Simulation summary

We ran HSE06 on the (100) surface plane of TiTa$_8$ intermetallic (I4/mmm) (9.8-Å-thick slab) and found that its near-Fermi-level density of states (DOS, window half-width ≈ 0.2 eV) is 0.682 states/eV per atom.

When the (110) surface plane of CaPtPdIn intermetallic (F$\bar{4}$3m) (4.7-Å-thick slab) is calculated with HSE06 (remark: doubtful), the near-Fermi-level density of states (DOS, window half-width ≈ 0.2 eV) is 0.258 states/eV per atom.

We ran PBEsol on Sc$_2$CuGa$_2$ intermetallic (C2/m) and found that its near-Fermi-level density of states (DOS, window half-width ≈ 0.2 eV) is 0.662 states/eV per atom, its G$_{Hill}$ is 53.44 GPa, its Hill-averaged Young's modulus is 135.2 GPa, its Poisson's ratio from the Hill-averaged bulk and shear moduli is 0.266, its longitudinal sound velocity v$_l$ (polycrystalline) is 5.475 km s⁻¹ and its aggregate shear-wave velocity V$_S$ is 3.094 km s⁻¹.

When Ti$_5$Mo intermetallic (P$\bar{1}$) is calculated with r2SCAN+SOC, the near-Fermi-level density of states (DOS, window half-width ≈ 0.2 eV) is 1.129 states/eV per atom.

When a thin (110)-oriented layer of MgMnAu$_2$ intermetallic (approximately 9 Å thick) is calculated with PBEsol, the near-Fermi-level density of states (DOS, window half-width ≈ 0.2 eV) is 0.496 states/eV per atom, the spin polarisation near the Fermi level is -17.41 % and the largest on-site spin moment is 4.088 μ_B.

We ran HSE06 on the zirconium nickel silicide ZrNiSi (Imm2) and found that its near-Fermi-level density of states (DOS, window half-width ≈ 0.2 eV) is 0.491 states/eV per atom.

We ran LDA on AgCu3Ni2Sn2 (R-3m) and found that its near-Fermi-level density of states (DOS, window half-width ≈ 0.2 eV) is 0.371 states/eV per atom.

When the (100) surface plane of MnFe$_2$Ni intermetallic (I4/mmm) (5.2-Å-thick slab) is calculated with r2SCAN, the near-Fermi-level density of states (DOS, window half-width ≈ 0.2 eV) is 0.936 states/eV per atom, the spin polarisation near the Fermi level is -62.79 % and the largest on-site spin moment is 3.837 μ_B.

We ran r2SCAN+SOC on the (010) surface plane of Sc$_5$HfZn$_6$ intermetallic (Cmmm) (20.9-Å-thick slab) and found that its near-Fermi-level density of states (DOS, window half-width ≈ 0.2 eV) is 0.937 states/eV per atom.

We ran HSE06 on the (11$\bar{2}$0) surface plane of strontium copper germanide SrCuGe (P$\bar{6}$m2) (8.3-Å-thick slab) and found that its near-Fermi-level density of states (DOS, window half-width ≈ 0.2 eV) is 0.699 states/eV per atom.

When a (110)-oriented titanium monoselenide surface (Pnma) (4.5-Å-thick slab) is calculated with r2SCAN+SOC, the near-Fermi-level density of states (DOS, window half-width ≈ 0.2 eV) is 1.048 states/eV per atom.

When the (110) surface plane of Y$_4$ScAu$_5$ intermetallic (P4/mmm) (7.4-Å-thick slab) is calculated with r2SCAN, the near-Fermi-level density of states (DOS, window half-width ≈ 0.2 eV) is 0.824 states/eV per atom.

We ran LDA on the (110) surface plane of yttrium palladium germanide Y$_2$PdGe (P2$_1$/m) (10.0-Å-thick slab) and found that its near-Fermi-level density of states (DOS, window half-width ≈ 0.2 eV) is 0.878 states/eV per atom.

We ran r2SCAN on the (10$\bar{1}$0) surface plane of NiAl$_5$ intermetallic (P$\bar{3}$m1) (7.3-Å-thick slab) and found that its near-Fermi-level density of states (DOS, window half-width ≈ 0.2 eV) is 0.451 states/eV per atom.

We ran LDA on the (100) surface plane of Y$_3$Ir intermetallic (Pnma) (7.2-Å-thick slab) and found that its near-Fermi-level density of states (DOS, window half-width ≈ 0.2 eV) is 1.303 states/eV per atom.

When the (100) surface plane of Y$_4$ZnGa$_3$ intermetallic (Imm2) (4.0-Å-thick slab) is calculated with r2SCAN, the near-Fermi-level density of states (DOS, window half-width ≈ 0.2 eV) is 0.903 states/eV per atom.